DFT results

formula	space group	functional	result
C10H12N4O5S	P1	r²SCAN+rVV10	average net Bader charge per C atom 0.78 e; average net Bader charge per H atom 0.26 e; average net Bader charge per O atom -1.20 e; average net Bader charge per N atom -1.30 e; average net Bader charge per S atom 0.26 e
W3V2Ti2	R-3m	r2SCAN	magnetization 0.35 T; electron spin polarisation at ε_F -39 %
Os2GdGeSi	I4mm	r2SCAN	Gd 5d projected DOS at the Fermi level (states/eV per Gd atom) 0.55; Gd 4f projected DOS at the Fermi level (states/eV per Gd atom) 0.038; Os 5d projected DOS at the Fermi level (states/eV per Os atom) 0.80; Ge 4s projected DOS at the Fermi level (states/eV per Ge atom) 0.025; Ge 4p projected DOS at the Fermi level (states/eV per Ge atom) 0.16; Si 3p projected DOS at the Fermi level (states/eV per Si atom) 0.13
Mg3Rh2PtIn3	P-62m	r2SCAN	optical absorption per unit volume of a small spherical particle in water between 400 and 700 nm 20 μm²/μm³; optical absorption per unit volume of a small spherical particle in water between 700 and 1350 nm 5.5 μm²/μm³
Bi2InTlLi4	P4/mmm	HSE06	computed E_g 0.0 eV
Zn2YSi2	I4/mmm	r2SCAN	mean Y Bader volume 16.0 Å3; mean Zn Bader volume 14.7 Å3; mean Si Bader volume 20.6 Å3
BiAg2S3	P-1	r2SCAN	C44 16.9 GPa; C55 17.2 GPa; C66 18.8 GPa; C14 1.4 GPa; C15 4.2 GPa; C16 11.3 GPa
UPbK2O6	Fm-3m	r²SCAN + SOC	spin-splitting energy ΔE (VB) 0.00 meV; valence-band spin-splitting coefficient α 0.00 eV Å; conduction-electron spin splitting 0.00 meV; spin-splitting parameter α of the conduction band 0.00 eV Å